{"formula": "Al-doped polar orthorhombic ZrO2 (Pca2₁) with Al on 6.25% of cation sites and charge-compensating vacancies on 1.56% of O sites", "case": "stress-free, one quasi-random Zr30Al2O63 cell, uniform polarization reversal with the polar and spacer layers swapping roles", "xc": "PBEsol", "remark": "not checked against measurements", "ΔEsw (switching barrier) [meV per formula unit]": 27.7, "relative energy of the reversed state (initial state = 0, dopants not redistributed) [meV per formula unit]": 23.4, "half of the polarisation reversal 2P_s along the c-axis [μC cm⁻²]": 41.0}